Formula	Space group	Case	Functional	Remark	Isotropic HFCC of ²⁹Si [MHz]	Axial spin-dipolar term b of the ²⁹Si A-tensor (A∥ = a_iso + 2b) [MHz]
diamond cubic Si	Fd-3m	Bi on Si's site next to Zn on Si's site, charge 0, spin 1/2, about Cs symmetry, nucleus: Si with 1 Zn at 2.33 Å and 3 Si at 2.33 to 2.35 Å, 4.03 Å from the atom with the most spin, mean of 2 alike	r²SCAN on HSE06 geometries	probably depends on the cell's size; rough, as it's sensitive to the k-mesh; the isotropic part lacks core polarization	-8.42	-5.00
4H-silicon carbide	-	pair made of C-site Cl and an interstitial F atom (Cl_C–Fᵢ), 4H polytype, charge -1, spin 1/2, on the hexagonal site of C, about C1 symmetry, nucleus: Si with 4 C at 1.88 to 1.90 Å and 1 Si at 2.64 Å, 2.64 Å from the atom with the most spin	PBEsol on HSE06 geometries	rough, as it's sensitive to the k-mesh; the isotropic part lacks core polarization	-0.39	-1.40